DFT results

| Formula | Functional | Remark | Result |
|---|---|---|---|
| Al2O3–SiO2–TiO2 glass (44.9 mol% Al2O3, 30.4 mol% SiO2, 24.6 mol% TiO2) | r²SCAN+rVV10 | a learned potential made the glass | density (d) 3.132 g cm⁻³; elastic modulus (E) 128 GPa; mean cationic coordination number ⟨CN⟩ 4.59; mean bond length ⟨d⟩ 1.801 Å; ΔEf -3.15 eV per atom |
| La0.45Si0.35Al0.2O0.98N0.46 glass | r²SCAN+rVV10 | a learned potential made the glass | density (d) 4.769 g cm⁻³; elastic modulus (E) 103 GPa; mean cationic coordination number ⟨CN⟩ 5.34; mean bond length ⟨d⟩ 2.209 Å; ΔEf -2.77 eV per atom |
| HfO2-ZrO2 glass (40 mol% ZrO2, balance HfO2) | r²SCAN+rVV10 | a learned potential made the glass | density (d) 7.934 g cm⁻³; elastic modulus (E) 154 GPa; mean cationic coordination number ⟨CN⟩ 6.51; mean bond length ⟨d⟩ 2.119 Å; ΔEf -3.70 eV per atom |
| La2O3–SiO2–Ta2O5 glass (40.8 mol% La2O3, 46.2 mol% SiO2, 13.1 mol% Ta2O5) | r²SCAN+rVV10 | a learned potential made the glass | density (d) 5.664 g cm⁻³; elastic modulus (E) 85.1 GPa; mean cationic coordination number ⟨CN⟩ 6.07; mean bond length ⟨d⟩ 2.250 Å; ΔEf -3.46 eV per atom |
| HfO2–Al2O3–SiO2 glass (61 mol% HfO2, 22 mol% Al2O3, 17.1 mol% SiO2) | r²SCAN+rVV10 | a learned potential made the glass | density (d) 6.567 g cm⁻³; elastic modulus (E) 144 GPa; mean cationic coordination number ⟨CN⟩ 5.46; mean bond length ⟨d⟩ 1.969 Å; ΔEf -3.43 eV per atom |
| SiO1.04N0.64 glass | r²SCAN+rVV10 | a learned potential made the glass | density (d) 2.678 g cm⁻³; elastic modulus (E) 147 GPa; mean cationic coordination number ⟨CN⟩ 3.99; mean bond length ⟨d⟩ 1.679 Å; ΔEf -2.11 eV per atom |
| amorphous Ti67Zr20Ta13 oxide | r²SCAN+rVV10 | a learned potential made the glass | density (d) 4.939 g cm⁻³; elastic modulus (E) 123 GPa; mean cationic coordination number ⟨CN⟩ 5.90; mean bond length ⟨d⟩ 1.995 Å; ΔEf -3.33 eV per atom |
| Ge28Sb24Te20Se28 glass (at.%) | r²SCAN+rVV10 | a learned potential made the glass | density (d) 5.290 g cm⁻³; elastic modulus (E) 26.3 GPa; average number of nearest neighbors per atom 2.88; mean bond length ⟨d⟩ 2.643 Å; ΔEf -0.0444 eV per atom |
| N20W80 glass | DFT (r2SCAN) | a learned potential made the glass | density (d) 17.15 g cm⁻³; average number of nearest neighbors per atom 11.0; mean bond length ⟨d⟩ 2.756 Å; ΔEf 0.210 eV per atom |
| Fe57W13Co10P20 glass (at.%) | DFT (r2SCAN) | a learned potential made the glass | density (d) 9.241 g cm⁻³; average number of nearest neighbors per atom 12.2; mean bond length ⟨d⟩ 2.581 Å; ΔEf -0.0301 eV per atom |
| Ni54Ti27Hf19 glass (at.%) | DFT (r2SCAN) | a learned potential made the glass | density (d) 9.209 g cm⁻³; average number of nearest neighbors per atom 12.2; mean bond length ⟨d⟩ 2.720 Å; ΔEf -0.332 eV per atom |
| Ge32Si17Se30S21 glass (at.%) | r²SCAN+rVV10 | a learned potential made the glass | density (d) 3.692 g cm⁻³; elastic modulus (E) 29.1 GPa; average number of nearest neighbors per atom 2.94; mean bond length ⟨d⟩ 2.352 Å; ΔEf -0.264 eV per atom |
| amorphous In59Al23Zr18 oxide | r²SCAN+rVV10 | a learned potential made the glass | density (d) 5.781 g cm⁻³; elastic modulus (E) 105 GPa; mean cationic coordination number ⟨CN⟩ 5.44; mean bond length ⟨d⟩ 2.077 Å; ΔEf -2.47 eV per atom |
| In2O3-SnO2-ZnO glass (molar ratio 37:34.2:28.8) | r²SCAN+rVV10 | a learned potential made the glass | density (d) 6.681 g cm⁻³; elastic modulus (E) 111 GPa; mean cationic coordination number ⟨CN⟩ 5.43; mean bond length ⟨d⟩ 2.109 Å; ΔEf -1.74 eV per atom |
| ZrO2–La2O3 glass (91.9 mol% ZrO2, 8.1 mol% La2O3) | r²SCAN+rVV10 | a learned potential made the glass | density (d) 5.554 g cm⁻³; elastic modulus (E) 123 GPa; mean cationic coordination number ⟨CN⟩ 6.55; mean bond length ⟨d⟩ 2.192 Å; ΔEf -3.69 eV per atom |
| amorphous As20Si7Se58.4S14.6 | a learned potential | - | mass per unit volume 3.669 g cm⁻³; atomic number density ρ0 32.61 atoms/nm³; average number of nearest neighbors per atom 2.343 |